Relaxed structures from a DFT study of the reaction Si-O-H* + AlMe3 → Si-O-AlMe2* + CH4 (next cycle's ligand exchange; following O-H* + SiCl4 → O-SiCl3* + HCl and then O-SiCl3* + H2O → O-SiCl2(OH)* + HCl and then O-SiCl2(OH)* + H2O → O-SiCl(OH)2* + HCl and then O-SiCl(OH)2* + H2O → O-Si(OH)3* + HCl; the grafted Si is bonded to one O of the surface) on α-cristobalite SiO2(101) with 4.9 single silanols per nm²

They can include metastable forms, forms that only their symmetry keeps from distorting, and reference structures, such as a clean host or a free molecule. Many lattices were held, and may come from another functional. Learned potentials proposed many of the starting structures, and made any amorphous part.

A slab (3 Cl, 15 H, 64 O and 33 Si atoms), relaxed in r2SCAN+rVV10 with the first 40 atoms held:
115
Lattice="12.8567 0 0 -2.0524 12.6918 0 0 0 22.5" pbc="T T F"
H 7.08 2.814 6
H 3.353 5.987 6
H -0.375 9.16 6
H 8.755 12.333 6
H 1.73 0.184 6.474
H 10.859 3.357 6.474
H 7.132 6.53 6.474
H 3.405 9.703 6.474
O 5.86 1.102 7.332
O 2.133 4.275 7.332
O 11.262 7.448 7.332
O 7.535 10.621 7.332
Si 6.589 2.542 7.355
Si 2.862 5.715 7.355
Si -0.866 8.888 7.355
Si 8.264 12.061 7.355
Si 2.254 0.294 7.843
O 9.266 0.518 7.774
Si 11.383 3.467 7.843
O 5.539 3.691 7.774
Si 7.656 6.64 7.843
O 1.812 6.864 7.774
Si 3.929 9.813 7.843
O 10.942 10.037 7.774
O 0 2.816 7.898
O 9.129 5.989 7.898
O 5.402 9.162 7.898
O 1.675 12.335 7.898
Si 5.232 0.017 8.345
O 2.383 1.84 8.29
Si 1.505 3.19 8.345
O 11.512 5.013 8.29
Si 10.634 6.363 8.345
O 7.785 8.186 8.29
Si 6.907 9.536 8.345
O 4.058 11.358 8.29
O 7.806 2.577 8.414
O 4.078 5.75 8.414
O 0.351 8.923 8.414
O 9.48 12.096 8.414
Si 10.775 11.238 8.85
Si 9.108 1.72 8.854
O 10.409 2.677 8.865
Si 5.379 4.893 8.854
O 6.681 5.848 8.865
Si 1.651 8.064 8.853
O 2.951 9.023 8.867
O -0.772 12.187 8.868
O 5.247 0.638 9.839
O 1.525 3.831 9.823
O 10.668 7.013 9.82
O 6.932 10.183 9.82
O 1.464 7.478 10.349
O 10.529 10.663 10.339
O 8.932 1.15 10.355
O 5.193 4.326 10.357
O 9.226 5.328 11.215
O 5.47 8.516 11.22
Si 4.608 0.412 11.304
O 0.115 2.135 11.25
Si 0.868 3.57 11.269
Si 9.997 6.752 11.257
Si 6.26 9.932 11.26
O 1.729 11.705 11.281
O -0.166 4.764 11.611
O 8.965 7.946 11.592
O 5.244 11.137 11.603
O 3.61 1.633 11.655
Si 9.412 1.357 11.891
Si 5.686 4.545 11.887
Si 1.937 7.679 11.885
Si 11.034 10.838 11.864
O -0.352 10.183 12.008
O 10.886 0.746 12.135
O 7.156 3.93 12.123
O 3.415 7.089 12.136
O 9.534 2.924 12.27
O 5.804 6.112 12.261
O 2.037 9.251 12.257
Si 1.169 10.604 12.316
O -1.661 12.393 12.272
O 5.767 0.396 12.428
Si 12.438 1.097 12.387
O 2.037 3.617 12.385
Si 8.704 4.303 12.366
O 11.156 6.774 12.387
Si 4.96 7.484 12.369
O 7.423 9.938 12.384
Si -0.389 5.9 12.748
Si 8.731 9.062 12.746
O 8.354 0.584 12.831
Si 3.365 2.781 12.774
O 4.641 3.771 12.85
O 0.891 6.888 12.832
O 10.01 10.051 12.838
Si 5.057 12.242 12.781
O 8.924 5.013 13.819
O 5.172 8.188 13.825
O 1.309 11.26 13.801
O -0.184 1.772 13.85
H 0.722 1.733 14.192
O 2.981 2.14 14.217
H 9.824 4.956 14.174
O -0.749 5.198 14.173
H 6.08 8.187 14.163
O 8.375 8.329 14.156
H 4.857 10.563 14.249
O 4.884 11.527 14.22
H 8.711 7.434 14.288
H -0.336 4.35 14.373
H 3.595 1.556 14.678
Si 1.299 10.927 15.369
Cl 2.42 9.297 15.769
Cl -0.604 10.619 15.978
Cl 2.068 12.534 16.348

A slab (2 Cl, 16 H, 65 O and 33 Si atoms), relaxed in r2SCAN+rVV10 with the first 40 atoms held:
116
Lattice="12.8567 0 0 -2.0524 12.6918 0 0 0 22.5" pbc="T T F"
H 7.08 2.814 6
H 3.353 5.987 6
H -0.375 9.16 6
H 8.755 12.333 6
H 1.73 0.184 6.474
H 10.859 3.357 6.474
H 7.132 6.53 6.474
H 3.405 9.703 6.474
O 5.86 1.102 7.332
O 2.133 4.275 7.332
O 11.262 7.448 7.332
O 7.535 10.621 7.332
Si 6.589 2.542 7.355
Si 2.862 5.715 7.355
Si -0.866 8.888 7.355
Si 8.264 12.061 7.355
Si 2.254 0.294 7.843
O 9.266 0.518 7.774
Si 11.383 3.467 7.843
O 5.539 3.691 7.774
Si 7.656 6.64 7.843
O 1.812 6.864 7.774
Si 3.929 9.813 7.843
O 10.942 10.037 7.774
O 0 2.816 7.898
O 9.129 5.989 7.898
O 5.402 9.162 7.898
O 1.675 12.335 7.898
Si 5.232 0.017 8.345
O 2.383 1.84 8.29
Si 1.505 3.19 8.345
O 11.512 5.013 8.29
Si 10.634 6.363 8.345
O 7.785 8.186 8.29
Si 6.907 9.536 8.345
O 4.058 11.358 8.29
O 7.806 2.577 8.414
O 4.078 5.75 8.414
O 0.351 8.923 8.414
O 9.48 12.096 8.414
Si 10.773 11.237 8.849
Si 9.109 1.72 8.852
O 10.41 2.677 8.866
Si 5.379 4.894 8.854
O 6.681 5.849 8.865
Si 1.65 8.064 8.855
O 2.952 9.023 8.867
O -0.772 12.184 8.87
O 5.241 0.632 9.84
O 1.541 3.819 9.829
O 10.68 7.012 9.818
O 6.925 10.183 9.824
O 10.5 10.663 10.332
O 8.937 1.147 10.353
O 5.199 4.325 10.356
O 1.466 7.485 10.354
O 0.162 2.097 11.25
O 9.25 5.302 11.198
O 5.495 8.493 11.225
Si 4.615 0.399 11.308
Si 0.901 3.539 11.28
Si 10.017 6.728 11.255
Si 6.285 9.906 11.274
O 1.779 11.67 11.317
O -0.15 4.72 11.62
O 8.976 7.91 11.6
O 3.61 1.605 11.672
O 5.264 11.098 11.662
Si 11.048 10.805 11.845
Si 9.45 1.351 11.878
Si 5.702 4.529 11.884
Si 1.947 7.663 11.892
O -0.337 10.144 11.91
O 10.919 0.729 12.106
O 7.177 3.914 12.106
O 3.43 7.073 12.119
O 9.561 2.912 12.274
O 5.82 6.094 12.273
O 2.041 9.226 12.301
Si 1.157 10.572 12.328
O -1.639 12.352 12.281
O 5.807 0.421 12.405
Si 12.472 1.063 12.383
O 2.06 3.588 12.404
Si 8.723 4.289 12.355
O 11.178 6.741 12.381
Si 4.972 7.464 12.372
O 7.457 9.916 12.387
O 8.403 0.568 12.828
Si 3.389 2.754 12.803
O 4.667 3.746 12.844
Si -0.371 5.862 12.75
O 0.912 6.846 12.83
Si 8.759 9.029 12.753
O 10.045 10.01 12.835
Si 5.085 12.266 12.765
O -0.17 1.74 13.848
O 8.939 5.01 13.804
O 5.175 8.175 13.825
O 1.152 11.207 13.809
H 0.71 1.644 14.241
H 9.837 4.951 14.163
O -0.739 5.164 14.175
H 6.074 8.14 14.184
O 8.403 8.302 14.165
O 3.06 2.116 14.252
H 8.717 7.397 14.285
O 4.835 11.636 14.252
H -0.338 4.308 14.367
H 4.9 10.679 14.362
H 3.716 1.554 14.703
H 3.459 12.523 15.162
Si 1.541 11.479 15.34
O 4.606 0.052 15.462
Cl 2.391 9.803 16.106
Cl -0.138 11.973 16.347

A slab (2 Cl, 16 H, 65 O and 33 Si atoms), relaxed in r2SCAN+rVV10 with the first 40 atoms held:
116
Lattice="12.8567 0 0 -2.0524 12.6918 0 0 0 22.5" pbc="T T F"
H 7.08 2.814 6
H 3.353 5.987 6
H -0.375 9.16 6
H 8.755 12.333 6
H 1.73 0.184 6.474
H 10.859 3.357 6.474
H 7.132 6.53 6.474
H 3.405 9.703 6.474
O 5.86 1.102 7.332
O 2.133 4.275 7.332
O 11.262 7.448 7.332
O 7.535 10.621 7.332
Si 6.589 2.542 7.355
Si 2.862 5.715 7.355
Si -0.866 8.888 7.355
Si 8.264 12.061 7.355
Si 2.254 0.294 7.843
O 9.266 0.518 7.774
Si 11.383 3.467 7.843
O 5.539 3.691 7.774
Si 7.656 6.64 7.843
O 1.812 6.864 7.774
Si 3.929 9.813 7.843
O 10.942 10.037 7.774
O 0 2.816 7.898
O 9.129 5.989 7.898
O 5.402 9.162 7.898
O 1.675 12.335 7.898
Si 5.232 0.017 8.345
O 2.383 1.84 8.29
Si 1.505 3.19 8.345
O 11.512 5.013 8.29
Si 10.634 6.363 8.345
O 7.785 8.186 8.29
Si 6.907 9.536 8.345
O 4.058 11.358 8.29
O 7.806 2.577 8.414
O 4.078 5.75 8.414
O 0.351 8.923 8.414
O 9.48 12.096 8.414
Si 10.775 11.239 8.846
Si 9.109 1.721 8.852
O 10.41 2.677 8.866
Si 5.378 4.894 8.855
O 6.681 5.849 8.866
Si 1.645 8.063 8.85
O 2.953 9.016 8.869
O -0.771 12.186 8.869
O 5.252 0.632 9.84
O 1.558 3.827 9.825
O 10.675 7.013 9.818
O 6.935 10.15 9.841
O 1.411 7.476 10.337
O 10.517 10.665 10.329
O 8.94 1.149 10.354
O 5.195 4.336 10.362
O 0.191 2.079 11.217
O 9.273 5.293 11.202
Si 4.652 0.367 11.313
Si 0.924 3.523 11.272
Si 10.035 6.722 11.265
O 5.532 8.477 11.294
Si 6.34 9.881 11.314
O 1.86 11.616 11.315
O -0.138 4.686 11.628
O 8.998 7.897 11.638
O 3.617 1.542 11.697
O 5.322 11.079 11.697
Si 11.094 10.81 11.831
Si 9.477 1.348 11.872
Si 5.706 4.509 11.891
Si 1.939 7.612 11.859
O -0.292 10.144 11.876
O 3.419 6.981 11.979
O 10.949 0.724 12.074
O 7.189 3.905 12.08
O 9.58 2.907 12.275
O 5.792 6.061 12.343
O 2.065 9.164 12.303
Si 1.206 10.528 12.316
O -1.59 12.357 12.267
O 5.852 0.412 12.4
Si 12.502 1.056 12.357
O 2.086 3.556 12.395
Si 8.732 4.279 12.351
O 11.211 6.723 12.373
Si 4.926 7.425 12.359
O 7.513 9.886 12.422
O 8.447 0.562 12.837
Si 3.404 2.711 12.807
O 4.691 3.69 12.844
Si -0.357 5.828 12.757
O 0.939 6.798 12.835
Si 8.837 9.022 12.8
O 10.102 10.031 12.831
Si 5.127 12.262 12.777
O -0.153 1.748 13.819
O 8.904 4.994 13.806
O 5.016 8.191 13.796
O 1.2 11.161 13.799
H 0.717 1.639 14.228
H 9.802 5.001 14.17
O -0.723 5.129 14.18
O 3.067 2.098 14.266
H -0.381 4.24 14.334
H 8.531 7.385 14.278
O 8.69 8.335 14.253
O 4.847 11.653 14.269
H 5.091 10.734 14.436
H 4.716 7.728 14.582
H 3.718 1.534 14.719
H 3.472 12.485 15.168
Si 1.547 11.451 15.333
O 4.62 0.014 15.475
Cl 2.362 9.773 16.148
Cl -0.151 11.957 16.299

A slab (2 Cl, 16 H, 65 O and 33 Si atoms), relaxed in r2SCAN+rVV10 with the first 40 atoms held:
116
Lattice="12.8567 0 0 -2.0524 12.6918 0 0 0 22.5" pbc="T T F"
H 7.08 2.814 6
H 3.353 5.987 6
H -0.375 9.16 6
H 8.755 12.333 6
H 1.73 0.184 6.474
H 10.859 3.357 6.474
H 7.132 6.53 6.474
H 3.405 9.703 6.474
O 5.86 1.102 7.332
O 2.133 4.275 7.332
O 11.262 7.448 7.332
O 7.535 10.621 7.332
Si 6.589 2.542 7.355
Si 2.862 5.715 7.355
Si -0.866 8.888 7.355
Si 8.264 12.061 7.355
Si 2.254 0.294 7.843
O 9.266 0.518 7.774
Si 11.383 3.467 7.843
O 5.539 3.691 7.774
Si 7.656 6.64 7.843
O 1.812 6.864 7.774
Si 3.929 9.813 7.843
O 10.942 10.037 7.774
O 0 2.816 7.898
O 9.129 5.989 7.898
O 5.402 9.162 7.898
O 1.675 12.335 7.898
Si 5.232 0.017 8.345
O 2.383 1.84 8.29
Si 1.505 3.19 8.345
O 11.512 5.013 8.29
Si 10.634 6.363 8.345
O 7.785 8.186 8.29
Si 6.907 9.536 8.345
O 4.058 11.358 8.29
O 7.806 2.577 8.414
O 4.078 5.75 8.414
O 0.351 8.923 8.414
O 9.48 12.096 8.414
Si 9.111 1.722 8.847
Si 1.646 8.063 8.846
O 10.41 2.68 8.864
Si 5.378 4.893 8.855
O 6.68 5.85 8.865
O 2.952 9.017 8.871
Si 10.775 11.238 8.851
O -0.771 12.186 8.868
O 1.548 3.836 9.82
O 10.688 7.02 9.814
O 6.9 10.157 9.839
O 5.261 0.614 9.85
O 8.951 1.15 10.344
O 1.413 7.462 10.327
O 10.53 10.668 10.341
O 5.197 4.327 10.359
O 0.191 2.081 11.213
O 9.218 5.341 11.178
Si 10.017 6.747 11.248
Si 4.647 0.368 11.324
Si 0.907 3.533 11.264
O 5.485 8.525 11.334
Si 6.289 9.938 11.317
O 1.795 11.645 11.312
O -0.162 4.69 11.62
O 9 7.945 11.595
O 3.626 1.573 11.671
O 5.3 11.151 11.704
Si 9.466 1.388 11.862
Si 5.704 4.519 11.888
Si 1.921 7.607 11.851
Si 11.068 10.816 11.859
O 3.402 6.991 12.015
O -0.316 10.155 11.954
O 10.932 0.754 12.095
O 7.183 3.913 12.1
O 9.602 2.959 12.219
Si 8.727 4.309 12.334
O 5.807 6.085 12.29
O 2.054 9.166 12.274
Si 1.2 10.538 12.32
O -1.624 12.365 12.291
Si 12.485 1.077 12.364
O 2.076 3.584 12.38
O 11.177 6.724 12.376
Si 4.911 7.424 12.371
O 7.483 9.931 12.403
O 5.795 0.376 12.458
Si -0.384 5.832 12.749
O 8.405 0.665 12.82
Si 3.394 2.735 12.778
O 4.675 3.72 12.847
O 0.908 6.807 12.822
Si 8.782 9.043 12.769
O 10.067 10.027 12.85
Si 5.131 12.304 12.848
O -0.149 1.79 13.815
O 8.94 5.022 13.787
O 1.323 11.123 13.835
O 4.902 8.042 13.89
H 0.748 1.734 14.178
O 3.01 2.1 14.227
H 9.833 4.956 14.156
O -0.744 5.132 14.174
O 8.459 8.299 14.174
H -0.404 4.241 14.323
H 8.713 7.37 14.25
H 5.762 8.238 14.286
O 5.119 11.741 14.346
H 3.599 1.464 14.645
H 3.595 9.11 14.73
H 4.467 11.092 14.662
O 3.296 9.908 15.209
Si 1.775 10.463 15.241
Cl 0.47 9.002 15.745
Cl 1.759 11.969 16.594

A slab (2 Cl, 16 H, 65 O and 33 Si atoms), relaxed in r2SCAN+rVV10 with the first 40 atoms held:
116
Lattice="12.8567 0 0 -2.0524 12.6918 0 0 0 22.5" pbc="T T F"
H 7.08 2.814 6
H 3.353 5.987 6
H -0.375 9.16 6
H 8.755 12.333 6
H 1.73 0.184 6.474
H 10.859 3.357 6.474
H 7.132 6.53 6.474
H 3.405 9.703 6.474
O 5.86 1.102 7.332
O 2.133 4.275 7.332
O 11.262 7.448 7.332
O 7.535 10.621 7.332
Si 6.589 2.542 7.355
Si 2.862 5.715 7.355
Si -0.866 8.888 7.355
Si 8.264 12.061 7.355
Si 2.254 0.294 7.843
O 9.266 0.518 7.774
Si 11.383 3.467 7.843
O 5.539 3.691 7.774
Si 7.656 6.64 7.843
O 1.812 6.864 7.774
Si 3.929 9.813 7.843
O 10.942 10.037 7.774
O 0 2.816 7.898
O 9.129 5.989 7.898
O 5.402 9.162 7.898
O 1.675 12.335 7.898
Si 5.232 0.017 8.345
O 2.383 1.84 8.29
Si 1.505 3.19 8.345
O 11.512 5.013 8.29
Si 10.634 6.363 8.345
O 7.785 8.186 8.29
Si 6.907 9.536 8.345
O 4.058 11.358 8.29
O 7.806 2.577 8.414
O 4.078 5.75 8.414
O 0.351 8.923 8.414
O 9.48 12.096 8.414
Si 10.773 11.237 8.847
Si 9.108 1.72 8.852
O 10.409 2.676 8.865
Si 5.38 4.894 8.853
O 6.681 5.85 8.865
Si 1.651 8.065 8.854
O 2.953 9.023 8.867
O -0.772 12.184 8.87
O 5.244 0.637 9.838
O 1.537 3.816 9.832
O 10.677 7.012 9.819
O 6.926 10.187 9.822
O 8.932 1.141 10.35
O 10.5 10.657 10.328
O 5.201 4.322 10.354
O 1.471 7.487 10.354
O 9.262 5.298 11.206
O 5.51 8.488 11.223
Si 4.617 0.399 11.305
O 0.159 2.102 11.265
Si 0.903 3.542 11.287
Si 10.021 6.727 11.26
Si 6.29 9.906 11.273
O 1.782 11.671 11.303
O -0.141 4.727 11.633
O 8.978 7.906 11.612
O 3.61 1.602 11.674
O 5.262 11.09 11.664
Si 11.056 10.801 11.838
Si 9.452 1.34 11.873
Si 5.71 4.524 11.88
Si 1.958 7.669 11.89
O -0.33 10.139 11.9
O 10.92 0.712 12.092
O 7.185 3.908 12.098
O 3.44 7.078 12.115
O 9.568 2.9 12.268
O 5.827 6.088 12.272
O 2.053 9.233 12.297
Si 1.162 10.575 12.318
O -1.63 12.349 12.267
O 5.808 0.417 12.403
Si 12.469 1.053 12.383
O 2.069 3.591 12.406
Si 8.731 4.277 12.356
O 11.186 6.748 12.382
Si 4.984 7.46 12.37
O 7.465 9.924 12.382
O 8.406 0.558 12.827
Si 3.396 2.754 12.805
O 4.677 3.742 12.842
Si -0.361 5.875 12.756
O 0.923 6.858 12.831
Si 8.764 9.035 12.755
O 10.056 10.008 12.833
Si 5.084 12.26 12.765
O 8.945 4.983 13.811
O 5.189 8.171 13.824
O 1.155 11.221 13.794
O -0.187 1.706 13.859
H 9.841 4.922 14.172
O -0.732 5.196 14.189
H 6.089 8.134 14.181
O 8.395 8.327 14.173
H 0.681 1.588 14.269
O 3.074 2.122 14.257
H 8.752 7.446 14.335
O 4.824 11.631 14.252
H -0.274 4.384 14.433
H 4.921 10.677 14.367
H 3.734 1.567 14.709
H 3.452 12.502 15.167
Si 1.505 11.505 15.331
O 4.603 0.048 15.471
Cl 2.277 9.816 16.149
Cl -0.191 12.06 16.28

A slab (1 Cl, 17 H, 66 O and 33 Si atoms), relaxed in r2SCAN+rVV10 with the first 40 atoms held:
117
Lattice="12.8567 0 0 -2.0524 12.6918 0 0 0 22.5" pbc="T T F"
H 7.08 2.814 6
H 3.353 5.987 6
H -0.375 9.16 6
H 8.755 12.333 6
H 1.73 0.184 6.474
H 10.859 3.357 6.474
H 7.132 6.53 6.474
H 3.405 9.703 6.474
O 5.86 1.102 7.332
O 2.133 4.275 7.332
O 11.262 7.448 7.332
O 7.535 10.621 7.332
Si 6.589 2.542 7.355
Si 2.862 5.715 7.355
Si -0.866 8.888 7.355
Si 8.264 12.061 7.355
Si 2.254 0.294 7.843
O 9.266 0.518 7.774
Si 11.383 3.467 7.843
O 5.539 3.691 7.774
Si 7.656 6.64 7.843
O 1.812 6.864 7.774
Si 3.929 9.813 7.843
O 10.942 10.037 7.774
O 0 2.816 7.898
O 9.129 5.989 7.898
O 5.402 9.162 7.898
O 1.675 12.335 7.898
Si 5.232 0.017 8.345
O 2.383 1.84 8.29
Si 1.505 3.19 8.345
O 11.512 5.013 8.29
Si 10.634 6.363 8.345
O 7.785 8.186 8.29
Si 6.907 9.536 8.345
O 4.058 11.358 8.29
O 7.806 2.577 8.414
O 4.078 5.75 8.414
O 0.351 8.923 8.414
O 9.48 12.096 8.414
Si 5.383 4.897 8.845
Si 10.773 11.236 8.847
Si 9.105 1.718 8.852
O 10.41 2.671 8.866
O 6.682 5.854 8.863
Si 1.651 8.064 8.854
O 2.951 9.024 8.866
O -0.774 12.186 8.87
O 5.217 0.623 9.847
O 1.537 3.791 9.845
O 10.689 7.025 9.812
O 6.94 10.205 9.813
O 8.896 1.145 10.348
O 5.231 4.322 10.345
O 1.48 7.467 10.346
O 10.513 10.639 10.323
O 9.339 5.28 11.205
O 5.494 8.532 11.194
Si 4.635 0.434 11.341
Si 0.927 3.558 11.321
Si 10.054 6.731 11.259
Si 6.298 9.933 11.262
O 0.169 2.131 11.363
O 1.775 11.727 11.434
O 8.982 7.884 11.614
O 3.658 1.663 11.719
O -0.105 4.757 11.65
O 5.283 11.125 11.656
Si 5.78 4.575 11.848
Si 11.076 10.778 11.83
Si 9.466 1.317 11.855
Si 1.993 7.672 11.871
O -0.307 10.124 11.895
O 10.93 0.659 11.982
O 7.241 3.933 12.077
O 3.473 7.065 12.089
O 5.906 6.144 12.202
O 2.1 9.241 12.238
O 9.608 2.873 12.265
Si 5.01 7.481 12.335
O -1.617 12.327 12.261
O 5.86 0.479 12.398
Si 12.455 1.014 12.391
O 2.107 3.635 12.43
Si 8.794 4.264 12.351
O 11.223 6.784 12.376
O 7.474 9.917 12.371
Si 1.174 10.553 12.374
Si 8.77 9.024 12.746
Si 3.468 2.852 12.809
O 4.735 3.846 12.833
Si -0.327 5.914 12.764
O 0.964 6.884 12.841
O 10.07 9.987 12.824
Si 5.101 12.279 12.774
O 8.449 0.545 12.85
O 9.005 4.966 13.807
O 5.214 8.174 13.797
O 12.596 1.6 13.896
O 1.156 11.013 13.91
H 9.903 4.918 14.167
O -0.714 5.249 14.2
H 6.113 8.128 14.157
O 8.394 8.325 14.167
O 4.785 11.619 14.236
O 3.275 2.289 14.321
H 8.76 7.449 14.339
H 4.956 10.675 14.341
H 0.129 0.993 14.545
H -0.195 4.499 14.509
H 4.014 1.786 14.715
H 2.166 1.101 14.948
H 3.275 12.341 15.124
O 1.879 0.223 15.282
Si 1.074 11.876 15.269
O 4.492 0.067 15.411
Cl 0.833 10.57 16.795

A slab (1 Cl, 17 H, 66 O and 33 Si atoms), relaxed in r2SCAN+rVV10 with the first 40 atoms held:
117
Lattice="12.8567 0 0 -2.0524 12.6918 0 0 0 22.5" pbc="T T F"
H 7.08 2.814 6
H 3.353 5.987 6
H -0.375 9.16 6
H 8.755 12.333 6
H 1.73 0.184 6.474
H 10.859 3.357 6.474
H 7.132 6.53 6.474
H 3.405 9.703 6.474
O 5.86 1.102 7.332
O 2.133 4.275 7.332
O 11.262 7.448 7.332
O 7.535 10.621 7.332
Si 6.589 2.542 7.355
Si 2.862 5.715 7.355
Si -0.866 8.888 7.355
Si 8.264 12.061 7.355
Si 2.254 0.294 7.843
O 9.266 0.518 7.774
Si 11.383 3.467 7.843
O 5.539 3.691 7.774
Si 7.656 6.64 7.843
O 1.812 6.864 7.774
Si 3.929 9.813 7.843
O 10.942 10.037 7.774
O 0 2.816 7.898
O 9.129 5.989 7.898
O 5.402 9.162 7.898
O 1.675 12.335 7.898
Si 5.232 0.017 8.345
O 2.383 1.84 8.29
Si 1.505 3.19 8.345
O 11.512 5.013 8.29
Si 10.634 6.363 8.345
O 7.785 8.186 8.29
Si 6.907 9.536 8.345
O 4.058 11.358 8.29
O 7.806 2.577 8.414
O 4.078 5.75 8.414
O 0.351 8.923 8.414
O 9.48 12.096 8.414
Si 9.111 1.722 8.847
Si 1.647 8.065 8.849
Si 10.773 11.237 8.848
O 10.41 2.679 8.863
Si 5.378 4.893 8.856
O 6.68 5.85 8.865
O 2.954 9.017 8.871
O -0.77 12.183 8.87
O 5.256 0.612 9.849
O 1.56 3.833 9.822
O 10.694 7.02 9.813
O 6.9 10.159 9.84
O 8.958 1.145 10.344
O 1.419 7.482 10.34
O 10.5 10.664 10.332
O 5.199 4.32 10.357
O 0.225 2.063 11.211
O 9.237 5.322 11.168
Si 10.031 6.73 11.248
Si 4.657 0.357 11.326
Si 0.935 3.517 11.27
O 5.52 8.495 11.329
Si 6.313 9.91 11.323
O 1.842 11.616 11.339
O -0.139 4.67 11.627
O 9.007 7.919 11.608
O 3.626 1.545 11.687
O 5.315 11.11 11.744
Si 11.077 10.794 11.835
Si 9.498 1.383 11.853
Si 5.712 4.499 11.886
Si 1.934 7.612 11.865
O -0.308 10.126 11.86
O 3.417 7 12.008
O 10.961 0.745 12.08
O 7.197 3.898 12.084
O 9.621 2.95 12.222
Si 8.738 4.296 12.325
O 5.81 6.061 12.301
O 2.051 9.162 12.331
Si 1.177 10.524 12.327
O -1.603 12.338 12.277
O 5.838 0.392 12.431
Si 12.517 1.055 12.358
O 2.1 3.566 12.389
O 11.194 6.705 12.371
Si 4.93 7.411 12.381
O 7.514 9.921 12.402
O 8.446 0.648 12.82
Si 3.409 2.706 12.804
O 4.697 3.687 12.846
Si -0.367 5.815 12.75
O 0.922 6.795 12.827
Si 8.806 9.026 12.775
O 10.098 10 12.845
Si 5.159 12.309 12.825
O -0.118 1.758 13.811
O 8.946 5.012 13.778
O 1.135 11.116 13.83
O 4.922 8.044 13.885
H 9.838 4.944 14.149
H 0.778 1.706 14.177
O 3.045 2.075 14.249
O -0.735 5.12 14.175
O 8.482 8.297 14.188
H -0.382 4.237 14.337
H 8.731 7.367 14.27
H 5.778 8.181 14.311
O 5.073 11.81 14.362
H 4.583 11.001 14.601
H 3.642 1.438 14.681
H 3.152 9.258 14.846
H 5.558 0.027 15.216
Si 1.928 11.18 15.232
O 3.182 10.132 15.254
O 2.56 12.666 15.446
Cl 0.604 10.826 16.711

A slab (1 Cl, 17 H, 66 O and 33 Si atoms), relaxed in r2SCAN+rVV10 with the first 40 atoms held:
117
Lattice="12.8567 0 0 -2.0524 12.6918 0 0 0 22.5" pbc="T T F"
H 7.08 2.814 6
H 3.353 5.987 6
H -0.375 9.16 6
H 8.755 12.333 6
H 1.73 0.184 6.474
H 10.859 3.357 6.474
H 7.132 6.53 6.474
H 3.405 9.703 6.474
O 5.86 1.102 7.332
O 2.133 4.275 7.332
O 11.262 7.448 7.332
O 7.535 10.621 7.332
Si 6.589 2.542 7.355
Si 2.862 5.715 7.355
Si -0.866 8.888 7.355
Si 8.264 12.061 7.355
Si 2.254 0.294 7.843
O 9.266 0.518 7.774
Si 11.383 3.467 7.843
O 5.539 3.691 7.774
Si 7.656 6.64 7.843
O 1.812 6.864 7.774
Si 3.929 9.813 7.843
O 10.942 10.037 7.774
O 0 2.816 7.898
O 9.129 5.989 7.898
O 5.402 9.162 7.898
O 1.675 12.335 7.898
Si 5.232 0.017 8.345
O 2.383 1.84 8.29
Si 1.505 3.19 8.345
O 11.512 5.013 8.29
Si 10.634 6.363 8.345
O 7.785 8.186 8.29
Si 6.907 9.536 8.345
O 4.058 11.358 8.29
O 7.806 2.577 8.414
O 4.078 5.75 8.414
O 0.351 8.923 8.414
O 9.48 12.096 8.414
Si 10.773 11.237 8.846
Si 9.108 1.719 8.854
O 10.41 2.676 8.866
Si 5.381 4.894 8.851
O 6.681 5.852 8.864
Si 1.651 8.064 8.853
O 2.951 9.024 8.866
O -0.772 12.185 8.87
O 5.225 0.637 9.839
O 1.53 3.813 9.831
O 10.686 7.019 9.816
O 6.926 10.196 9.82
O 1.475 7.469 10.345
O 10.505 10.648 10.324
O 8.937 1.144 10.356
O 5.215 4.322 10.351
O 9.29 5.298 11.202
O 5.499 8.519 11.223
Si 4.619 0.437 11.321
O 0.178 2.122 11.322
Si 0.915 3.563 11.3
Si 10.036 6.733 11.257
Si 6.293 9.928 11.275
O 1.781 11.712 11.375
O -0.135 4.748 11.633
O 8.983 7.907 11.603
O 3.625 1.65 11.694
O 5.277 11.118 11.677
Si 11.073 10.793 11.829
Si 9.471 1.339 11.876
Si 5.739 4.548 11.869
Si 1.976 7.667 11.873
O -0.313 10.131 11.889
O 10.94 0.71 12.081
O 7.209 3.921 12.091
O 3.455 7.067 12.101
O 5.868 6.117 12.233
O 2.085 9.236 12.247
O 9.588 2.9 12.271
Si 1.175 10.562 12.336
O -1.609 12.34 12.255
O 5.836 0.478 12.388
Si 12.489 1.041 12.407
O 2.096 3.656 12.396
Si 8.756 4.28 12.353
O 11.196 6.768 12.383
Si 4.995 7.469 12.357
O 7.475 9.927 12.38
Si 8.774 9.035 12.746
O 8.432 0.561 12.844
Si 3.416 2.817 12.814
O 4.704 3.795 12.846
Si -0.347 5.898 12.756
O 0.937 6.878 12.832
O 10.07 10.005 12.83
Si 5.085 12.293 12.771
O 8.971 4.993 13.806
O 5.194 8.157 13.822
O -0.171 1.631 13.906
O 1.168 11.088 13.853
H 9.87 4.934 14.163
O -0.717 5.224 14.192
H 6.093 8.114 14.179
O 8.42 8.321 14.167
O 4.757 11.669 14.249
O 3.1 2.227 14.277
H 8.747 7.422 14.296
H 0.625 1.345 14.381
H 4.946 10.733 14.389
H -0.213 4.45 14.468
H 3.741 1.658 14.738
H 3.242 12.47 15.131
Si 1.154 11.728 15.32
O 4.43 0.095 15.458
O -0.224 12.55 15.587
H -0.855 12.147 16.189
Cl 1.315 10.218 16.677
